Computed values

We ran PBEsol on HSE06 geometries on Au on Si's site next to C on Si's site in diamond cubic Si (Fd-3m) (charge 0, spin 1/2, about Cs symmetry, nucleus: Si with 4 Si at 2.35 to 2.38 Å, 5.86 Å from the atom with the most spin, mean of 2 alike) (remark: the isotropic part lacks core polarization) and found that its isotropic part of the ²⁹Si hyperfine tensor is -18.2 MHz and its ²⁹Si anisotropic HFCC A<sub>aniso</sub> (A∥ = A<sub>iso</sub> + 2A_aniso) is -3.73 MHz.
We ran r2SCAN on the P21/c monoclinic phase of Hf<sub>0.5</sub>Zr<sub>0.5</sub>O<sub>2</sub> with Ga dopants at 6.25% of cation sites and charge-neutralizing O vacancies at 1.56% of sites (coherent with the (001) plane of the polar phase at -2% biaxial strain, in its own most stable orientation, one SQS supercell (Hf<sub>15</sub>Zr<sub>15</sub>Ga<sub>2</sub>O<sub>63</sub>)) (remark: not checked against measurements) and found that its energy relative to the polar orthorhombic Pca2_1 film is -41.3 meV per formula unit.
We ran PBEsol on a SrTiO<sub>3</sub>-based perovskite alloy with 1 In on the Ti sublattice and 1 F on the O sublattice per 4 formula units (lowest-energy configuration found, zero stress, space group P1, pseudocubic axes with a ≤ b ≤ c) (remark: the same calculation in PBEsol on the r2SCAN+rVV10 structure missed its lab check) and found that its optical dielectric constant along the a axis is 5.31, its electronic dielectric constant ε<sub>∞</sub> along b is 5.12 and its high-frequency relative permittivity parallel to the c axis is 4.84.
We ran r2SCAN on an O atom (bonded to 2 Ga and 1 Zn; 3.35 Å from the defect) at an O vacancy holding one H (charge -1; as H on metal; the missing O was bonded to 1 In, 1 Ga and 2 Zn; nearest metals Ga at 2.0 Å, In at 2.1 Å, Zn at 2.3 Å, Zn at 2.4 Å and In at 3.6 Å) in InGaZnO<sub>4</sub> with an amorphous structure (remark: not checked against measurements; a learned potential made the glass; it may ionize in a larger cell; metals trap two of the electrons, and in HSE06 such forms are almost never as stable as charge +1; without the cell's charged background, about 0.2 eV higher per unit of positive charge; with the core hole its sign may differ) and found that its ΔE<sub>B</sub>(O 1s, initial state) with respect to the pristine-film O average is -0.28 eV and its initial-state chemical shift of the O 1s XPS binding energy from the same atom's defect-free value is -0.26 eV.
When a dangling bond on twofold Hf-coordinated O with H added near the interface between amorphous HfO<sub>2</sub> and a WSe<sub>2</sub> monolayer (z = 1.2 Å into amorphous HfO<sub>2</sub>, with z = 0 at interface 2) is calculated with r2SCAN+rVV10 (remark: one site in one model; a lower structure may be missing; not checked against measurements), the binding energy (positive if bound) relative to interstitial H 5.3 Å into the amorphous HfO2 (Fermi level at the VBM of monolayer WSe2) is 1.52 eV, the binding energy (positive if bound) relative to interstitial H 5.3 Å into the amorphous HfO2 (Fermi level at mid-gap of monolayer WSe2) is 1.52 eV and the binding energy (positive if bound) relative to interstitial H 5.3 Å into the amorphous HfO2 (Fermi level at the CBM of monolayer WSe2) is 1.27 eV.
We ran r2SCAN+rVV10//rev-vdW-DF2 on SiBr<sub>3</sub>I on Si-terminated tetragonal MoSi<sub>2</sub>(112) (remark: the same calculation in rev-vdW-DF2 missed its lab check on binding energies; an adsorbate has partly split) and found that its G<sub>ads</sub> (harmonic), 10 Pa, 200 °C is 0.38 eV, its G<sub>ads</sub> (harmonic), 10 Pa, 300 °C is 0.63 eV and its G<sub>ads</sub> (harmonic), 10 Pa, 400 °C is 0.87 eV.
When an O atom (bonded to 2 In, 1 Ga and 1 Zn; 2.39 Å from the defect) at an O vacancy holding one H (charge +1; as H on metal; the missing O was bonded to 1 In, 1 Ga and 1 Zn; nearest metals Ga at 1.6 Å, In at 2.1 Å, Zn at 2.4 Å, Zn at 3.2 Å and Zn at 3.3 Å) in amorphous multicomponent oxide with In, Ga and Zn cations in a mole ratio of 1:1:2 is calculated with r2SCAN (remark: such values missed their lab check; a learned potential made the glass), the C_Q (e²qQ/h) of ¹⁷O is -3.46 MHz and the η (EFG) is 0.66.
We ran RPBE//r2SCAN+rVV10 on the reaction H2O(g) → O(surface) + H2(g) on Si<sub>0.5</sub>Ge<sub>0.5</sub>(100)-(2×1):Cl surface (one Cl on each dimer atom) with 13.1 O per nm² then adsorbed (simulation cell with a 1.23 nm² cross-section parallel to the surface) (remark: r2SCAN+rVV10 missed its lab check on metals; a rebuilt layer, which a real surface needn't reach; one random arrangement of the alloy) and found that its integral reaction energy at this coverage, averaged from zero coverage is -0.95 eV.
We ran PBEsol ΔSCF on r2SCAN+rVV10 geometries on an N atom (bonded to 2 C and Zr; N-C 1.45 Å, N-Zr 2.11 Å) of intact adsorbed ZrCp(NMe2)3 on (111) surface of iridium with 25% of its fcc hollows occupied by oxygen in a 2×2 superstructure (coverage 0.98 × 10¹⁴ cm⁻²) (remark: not checked against measurements; the hole is probably overscreened in this small cell; a charge-transfer final state, so the main line may lie higher) and found that its N 1s binding energy shift relative to N bonded to 2 C and Zr in gas-phase CpZr(NMe2)3, with the work function of the adsorbate-free surface added is 0.43 eV.
We ran PBE0-D3(BJ)//ωB97X-D3(BJ) on the gas-phase dissociative electron attachment e⁻ + InMe2(SMe) → InMe(SMe) + CH3⁻ (remark: not checked against measurements) and found that its reaction threshold energy from thermochemistry at 0 K is 2.63 eV.
When the ligand-dissociation step Mo(cyclo[CCHCHCHCH])(CO)₂(NO)* ⟶ Mo(CO)₂(NO)* + cyclo[CCHCHCHCH]* at the Mo(111) surface is calculated with r2SCAN+rVV10//rev-vdW-DF2 (remark: the same calculation in rev-vdW-DF2 missed its lab check; the barrier may be far too high, as the path may not begin at the reactant's lowest pose; no saddle was found on the path), the energy barrier of the proposed pathway from the adsorbed reactant is 0.39 eV.
We ran r2SCAN+rVV10 on the reaction OMe* + H* → MeOH (ligand's removal by adsorbed hydrogen; following MeOH → OMe* + H*) on bare Ru(0001) (1.01 nm² cell) (remark: not checked against measurements) and found that its reaction energy to the separated products is 1.65 eV, its energy change of reaction up to the adsorbed products is 0.74 eV and its E<sub>des</sub> of the gaseous product is 0.91 eV.